compound & space group & system & functional & remark & result & measured \\
\hline
In3SbS6 & P21/m & - & rMS-RPBEl & doubtful: it includes the strain energy of another functional's geometry & formation energy -0.4 eV per atom & - \\
Al2SSe2 & Imm2 & neutral S-site vacancy (V_S), 45-atom supercell, elemental reference states & DFT (LDA) & doubtful: it includes the strain energy of another functional's geometry & formation energy 2.6 eV & - \\
Rh2O3(II)-type Ga2O3 (010) surface & - & thickness t = 5.0 Å & hybrid DFT (HSE06) & - & computed band gap 2.9 eV & bulk Ga2O3 (β, C2/m): optical gap = 4.55 eV (single crystal, (010) face, UV transmission) \\
Cs3RbAg2PAs & Pm & - & MACE-MPA-0 (machine-learned potential) & - & formation energy -0.3 eV per atom & - \\
CdAlCl4 & P-1 & ultrathin sheet, 1 ML & rev-vdW-DF2 & - & mean electron effective mass 1.01 electron masses & - \\
LiNbO3-type ZnTiO3 & R3c & substitutional Ge on the Zn site (Ge_Zn), substituted fraction x = 1/8 & HSE12s & - & computed widest gap near the Fermi level 2.391 eV; computed gap between filled and empty levels 2.386 eV & undoped ZnTiO3 (R-3): band gap = 3.1 eV \\
Sc8P3Te3S & R-3m & neutral P-site vacancy (V_P), 30-atom simulation cell & hybrid DFT (HSE06) & - & density of states within about 0.4 eV of the Fermi level 0.406 states/eV per atom & - \\
ordered Hg0.2Zn0.8S & I-4 & neutral S-site vacancy (V_S) (next to 1 Hg and 3 Zn), 30-atom supercell, elemental reference states & SevenNet-l3i5 (machine-learned potential) & - & formation energy 2.3 eV & - \\